Calculated properties

Compound  Space group  Theory  Photon energy at which the direct absorption coefficient reaches 1 μm⁻¹ [eV]  Theoretical absorption threshold measured from the band-gap energy [eV]  Photon energy at which the direct absorption coefficient reaches 10 μm⁻¹ [eV]  Coefficient of direct absorption for 589 nm light [per μm]  Ideal solar conversion efficiency of a 0.5 micron thick PV cell without phonon-assisted absorption [%]
Li6SeO6  R-3  r2SCAN shifted to the HSE06 gap  4.90  0.51  5.26  0.00  0.0
TlCs2HCl6  I4mm  r2SCAN+rVV10 shifted to the HSE06 gap  3.43  0.21  3.88  0.00  1.5
FrFe(CO3)2  R-3  r2SCAN+U shifted to the HSE06 gap  3.60  0.08  3.72  0.00  0.9
Ge2OF5  C2/m  r2SCAN shifted to the HSE06 gap  5.77  0.59  6.22  0.00  0.0